Simulation summary

Q: What does DFT-PBE give for a (112̄0)-oriented surface of trigonal AlB₂P₂Sb [P3m1] (5.4 Å slab)?
A: The electron affinity is 4.6 eV.

Task: estimate the LDA+SOC result for a 2D sheet of hexagonal ordered In₀.₅Ga₀.₅Se [P6₃mc] (3 ML) (remark: doubtful).
Answer: electron affinity 5.3 eV

Experiment gives Al2O3 (amorphous) an electron affinity of 3 eV.
Q: What does PBE0@PBE give for the (110) surface of θ-Al2O3 [C2/m] (8.6 Å film)?
A: The electron affinity is 2.5 eV.

Q: What does DFT-PBEsol give for the (110) surface of LuNaSSe [I41md] (11.9 Å film)?
A: The electron affinity is 2.9 eV.

Q: What does HSE06@PBE give for the (110) surface of MgZnTe2 [Pmc21] (7.8 Å film)?
A: The electron affinity is 3.2 eV.

Q: What does PBE+D3(BJ) give for a 2D sheet of Sb₃Ga₃Se₆TeS₂ (remark: doubtful)?
A: The electron affinity is 4.5 eV.

Task: estimate the PBE0@PBE result for the (010) surface of Pb2SnS2Se [Cm] (4.3 Å film).
Answer: electron affinity 2.7 eV

Q: What does DFT-PBE give for a sheet of HfSTe (under +2.4% of biaxial strain in its plane)?
A: The electron affinity is 4.6 eV.

In the lab, LiNbO3 (R3c) shows an electron affinity of 1.5 eV.
Task: estimate the DFT (LDA) result for a (112̄0)-oriented surface of ferroelectric lithium niobate [R3c] (5.2 Å slab).
Answer: electron affinity 3.1 eV

Q: What does PBE+D3(BJ) give for a sheet of Pt3Se4S2 [R3] (2 layers) (remark: doubtful)?
A: The electron affinity is 4.4 eV.

Q: What does PBE0 give for a (001)-oriented surface of monoclinic VCa₂N₃ [C2/c] (17.2 Å slab)?
A: The electron affinity is 2.1 eV.

Task: estimate the PBE+D3(BJ) result for a 2D sheet of hexagonal indium monotelluride [P6̄m2] (2 ML) (remark: doubtful).
Answer: electron affinity 4.1 eV

Q: What does DFT-PBEsol give for a (112̄0)-oriented surface of rhombohedral MgBaC₂O₆ [R3̄m] (5.0 Å slab)?
A: The electron affinity is 2.4 eV.

Q: What does RPBE give for a (112̄0)-oriented surface of trigonal CuScTe₂ [P3m1] (4.2 Å slab)?
A: The electron affinity is 3.8 eV.

Task: estimate the rev-vdW-DF2 result for a 2D sheet of monoclinic PtSnSe₄ [C2/m] (1 layer thick).
Answer: electron affinity 4.9 eV

Experiment gives SiO2 (amorphous) an electron affinity of 0.9 eV (300 K, approximate).
Q: What does rev-vdW-DF2 give for a (110)-oriented surface of orthorhombic silica [C222₁] (13.0 Å slab)?
A: The electron affinity is 4.8 eV.